Simulation summary

## amorphous InGaZnO<sub>4</sub> generated with a cooling rate of 3 K/ps, O atom (bonded to 2 In and 2 Zn at 2.00 to 2.25 Å), undefected host, quenched structure no. 5
DFT-r2SCAN results
remark: such values missed their lab check; a learned potential made the glass
quadrupole coupling C_Q of ¹⁷O: 2.54 MHz
field-gradient asymmetry η: 0.75

## perovskite SrTiO<sub>3</sub>/LaScO<sub>3</sub> (111) superlattice, 3/1 cation monolayers per period, unstressed, P1 phase, a ≤ b ≤ c in pseudocubic notation
DFT-PBEsol results
remark: not checked against measurements
lattice constant a: 3.917 Å
lattice constant b: 3.930 Å
lattice constant c: 3.932 Å
volume per formula unit: 60.53 Å³
mean bond angle at the anions that join octahedra: 162.5 degrees
largest deviation of a cell angle from 90°: 0.2 degrees

## gaseous Al(SiH3)Cl, name: chloro(silyl)aluminium
ωB97M-V//ωB97X-D3(BJ) results
Al 3s share of the extra electron's orbital in the relaxed anion: 32 %
Al 3p share of the extra electron's orbital in the relaxed anion: 30 %
Si 3p share of the extra electron's orbital in the relaxed anion: 16 %
Cl 3p share of the extra electron's orbital in the relaxed anion: 6 %
H 1s share of the extra electron's orbital in the relaxed anion: 5 %
Si 3s share of the extra electron's orbital in the relaxed anion: 5 %

## amorphous In-Ga oxide (In:Ga = 2:1), In atom (bonded to 6 O; 3.58 Å from the defect) at interstitial H (charge -1; as H on metal; nearest metals In at 1.8 Å, In at 2.2 Å, Ga at 2.3 Å, In at 2.6 Å and Ga at 3.5 Å)
LAK on r²SCAN geometries results
remark: such values missed their lab check, which had only other elements; a learned potential made the glass; usually not the lowest form at this charge
quadrupole coupling C_Q of ¹¹⁵In: 97 MHz

## clean Ru(0001), reaction Hf(NMe2)4 → C8H23HfN4* + H* (by C-H scission; Hf(NMe2)4 = tetrakis(dimethylamido)hafnium) at a full inhibitor layer of trichloro(propyl)silane (bound by Si(nPr)Cl3 → SiC3H7Cl* + 2 Cl*; 1.3 per nm²), A = 1.57 nm² per cell
optB88-vdW//r²SCAN+rVV10 results
remark: not checked against measurements
transition-state energy (relative to the separated reactants): -1.09 eV
activation barrier (from the adsorbed state): 0.51 eV
shift of the transition-state energy by the inhibitor (inhibited less uninhibited surface, each at its best site): 1.64 eV
reaction energy (from the separated reactants to the adsorbed products): -1.83 eV

## Sn-alloyed SrTiO<sub>3</sub> perovskite with 2 Sn on the Ti sublattice per 8 formula units, one quasi-random cell, stress-free, space group Cmc21, pseudocubic axes a ≤ b ≤ c
DFT (LDA) results
remark: the same calculation in r2SCAN+rVV10 missed its lab check; the cell is polar, so this may be a frozen ferroelectric's response; omits the quantum motion that keeps real SrTiO3 non-polar
soft-mode frequency along a: 99 cm-1
soft-mode frequency along b: 69 cm-1
soft-mode frequency along c: 69 cm-1
soft-mode share of the ionic permittivity along a: 0.15
soft-mode share of the ionic permittivity along b: 0.48
soft-mode share of the ionic permittivity along c: 0.48

## reaction of H<sub>3</sub>PO<sub>4</sub> with Ga(OH)<sub>2</sub>(H<sub>2</sub>O)–AsH<sub>2</sub> (model compound for GaAs) that cleaves the Ga–As linkage in aqueous solution, with 3 extra explicit water molecules and 1 M etchant, route where the new group first attaches to the metal
ωB97M-V/C-PCM//B3LYP-D4 results
remark: this method missed its lab check; the change with temperature is unreliable; the metal has fewer neighbors than in many solids, so may react far more easily than its film; the metal may hold too few waters; ωB97M-V's barriers on metals are below measured ones
log10 of the Eyring rate per bond in s⁻¹ (80 °C, 1 mol/L of etchant): 0.7
log10 of the Eyring rate per bond in s⁻¹ (160 °C, 1 mol/L of etchant): 2.9

## quartz (SiO<sub>2</sub>) in P3<sub>2</sub>21, C replacing Si paired with the O vacancy, charge -1, spin 1/2, about C1 symmetry, nucleus: Si with 4 O at 1.60 to 1.64 Å, 2.78 Å from the atom with the most spin
PBEsol on HSE06 geometries results
net spin on the atom (in its Voronoi cell): 0.018 electrons

## cleavage of chain-like *C6 into *CCCC and *C2 on the Si-terminated (111) facet of CoSi<sub>2</sub>, chain-C6: a chain of bare carbon atoms
RPBE//rev-vdW-DF2 results
remark: the surface itself rearranges
activation barrier from the adsorbed reactant: 1.01 eV

## bare GaN(10-10), reaction C3H8(g) → CH(CH3)2* + H* (dissociative adsorption; CH(CH3)2 goes to the Ga atom and H to the N atom) at two bonded surface atoms (bare Ga and bare N), A = 1.32 nm² per surface cell
RPBE//r²SCAN+rVV10 results
remark: not checked against measurements
adsorption energy before reaction (negative if bound): 0.29 eV
reaction energy (from the separated reactants to the product): -0.84 eV

## Re/1T-PtSe<sub>2</sub> monolayer with one upper-face Se monovacancy (one Re atom, no substrate)
rev-vdW-DF2 on r²SCAN+rVV10 geometries results
remark: the same calculation in r2SCAN+rVV10 missed its lab check; a second code binds it more weakly; a lower state that displaces an atom of the sheet isn't counted
binding energy (at its deepest site, against the free atom, positive if bound): 5.04 eV

## single gas-phase pair of neutral Na and In atoms, lowest electronic state found, unrestricted calculation
scalar-relativistic Hartree-Fock results
remark: unlike r2SCAN's
net number of unpaired spins (0.45 Å apart): 2

## Cl/Ge(111) at a coverage of one Cl on every top-layer Ge atom, etch step (*Ge)3GeCl + H2O(g) + H2O(g) → (*Ge)3Ge(OH) + HCl(g) + H2O(g) (H2O replacing Cl, with a second H2O as the proton's relay), simulation cell of 1.25 nm²
HSE06-D3(BJ)//r²SCAN+rVV10 results
remark: its k-points omit Γ, so the gap may be too wide
calculated gap of the thin slab with its surface states (before the step): 1.72 eV
highest occupied level of the slab (before the step, relative to vacuum): -6.53 eV
lowest unoccupied level of the slab (before the step, relative to vacuum): -4.81 eV
calculated gap of the thin slab with its surface states (at the transition state): 1.72 eV
calculated gap of the thin slab with its surface states (after the step, with any gaseous product gone): 1.73 eV
highest occupied level of the slab (after the step, with any gaseous product gone, relative to vacuum): -6.48 eV

## antipolar orthorhombic (Pbca) ZrO2 with Gd on 12.5% of the cation sites, Si on 6.25% of the cation sites and compensating vacancies on 3.12% of the O sites, stress-free, one quasi-random Zr26Gd4Si2O62 cell
DFT (LDA) results
remark: not checked against measurements; the polar phase is strongly distorted
energy relative to the polar Pca21 phase: 3.1 meV per formula unit

## single Sn atom adsorbed on clean AlN(10-10), adsorbed without reacting with the surface
rev-vdW-DF2 results
remark: the same calculation in r2SCAN+rVV10 missed its lab check; the program warned about an electronic state
binding energy against the free atom (positive if bound): 2.85 eV

## gas-phase reaction GaMe2(vinyl) → GaHMe2 + C2H2
transition-state theory on ωB97M-V//PBE0-D3(BJ) results
remark: not checked against measurements
log10 of the high-pressure rate constant in s⁻¹ (200 °C): -11.3
log10 of the high-pressure rate constant in s⁻¹ (300 °C): -7.0
log10 of the high-pressure rate constant in s⁻¹ (400 °C): -3.9

## the gas-phase ion-pair formation e⁻ + GeH2(NH2) → GeH(NH2)⁺ + H⁻ + e⁻
ωB97M-V//ωB97X-D3(BJ) results
remark: not checked against measurements
thermochemical threshold energy at 0 K: 9.58 eV

## bixbyite In<sub>2</sub>O<sub>3</sub> in Ia-3, Ti replacing In paired with the O self-interstitial, charge 0, spin 1/2, on the In site with 6 O at a mean 2.19 Å, about C1 symmetry, nucleus: O with 1 Ti at 1.95 Å, 1 O at 2.04 Å and 2 In at 2.12 to 2.23 Å, 2.04 Å from the atom with the most spin
DFT-HSE06 results
remark: this charge is never the stable one
net p spin on the atom (in its PAW sphere): 0.395 electrons

## β-Si<sub>3</sub>N<sub>4</sub>(0001) (6.0 NH<sub>2</sub> nm⁻², 6.0 NH nm⁻²) covered with 0.7 nm⁻² of adsorbed HCl, surface area of 1.50 nm² per cell
r²SCAN+rVV10 results
mean Bader charge (added H bonded to 1 N): 0.49 e
mean H-N bond length (added H bonded to 1 N): 1.067 Å

## single Cu adatom on a 3% biaxially stretched Cu(100) surface
DFT-PBEsol results
remark: the same calculation in r2SCAN+rVV10 missed its lab check on metal adatoms
adsorption energy from the free atom (negative if bound): -3.426 eV

## perovskite LaScO3, (001) film at +3% biaxial strain, space group P21/m
DFT (LDA) results
remark: not checked against measurements
strain energy relative to the stress-free cell: 110.7 meV per formula unit
mean in-plane stress (positive if tensile): 8.6 GPa

## clean Cu(111) vs. SiOCH modelled as methylated a-SiO<sub>2</sub> with 2.8 Si-CH<sub>3</sub>/nm² and 1.4 OH/nm², initial uptake of HfCl4 after the inhibitor pyridine (100 Pa; a full layer wherever it stays), precursor gas at 10 Pa
transition-state theory on rev-vdW-DF2//r²SCAN+rVV10 (no better than guessing on published processes) results
remark: this method missed its lab check on sticking probabilities; first steps on ideal surfaces, not a film's selectivity; one patch of a glass that a learned potential made; the limits are for a further step that takes 1 s or no time; the slab may have a lower form; this approach missed its lab check on selectivity; uptake on Cu(111) is rough
lower limit of log10 of the uptake rate on Cu(111) over that on SiOCH (150 °C): -7.3
lower limit of log10 of the uptake rate on Cu(111) over that on SiOCH (250 °C): -8.1
lower limit of log10 of the uptake rate on Cu(111) over that on SiOCH (350 °C): -8.7
upper limit of log10 of the uptake rate on Cu(111) over that on SiOCH (150 °C): 1.5
upper limit of log10 of the uptake rate on Cu(111) over that on SiOCH (250 °C): 2.0
upper limit of log10 of the uptake rate on Cu(111) over that on SiOCH (350 °C): 2.3

## gas-phase ion-pair formation e⁻ + RhMe(CO)3 → RhMe(CO)2⁻ + CO⁺ + e⁻
ωB97M-V//ωB97X-D3(BJ) results
remark: not checked against measurements
thermochemical threshold energy at 0 K: 14.39 eV

## gas-phase ion-pair formation e⁻ + TiCpMe3 → TiCpMe2⁺ + CH3⁻ + e⁻
PBE0-D3(BJ)//ωB97X-D3(BJ) results
remark: not checked against measurements
thermochemical threshold energy at 0 K: 8.98 eV